Computed values

rock-salt hafnium mononitride (space group Fm-3m, #225), neutral nitrogen self-interstitial, 32-atom cell, N-rich; SevenNet-0 (machine-learned potential); defect formation energy: 1.52 eV